TPSSh predicts that triclinic Be₃Cd₂MgSe₆ (P1) (remark: doubtful: it includes the strain energy of another functional's geometry) has an energy of mixing from Be2CdSe3 and Mg2CdSe3 in the Cc structure of 21.55 meV/atom.

SCAN gives monoclinic BeCdMgSe₃ (Cc) (remark: doubtful: it includes the strain energy of another functional's geometry) an energy of mixing from Be2CdSe3 and Mg2CdSe3 in the Cc structure of 9.909 meV/atom.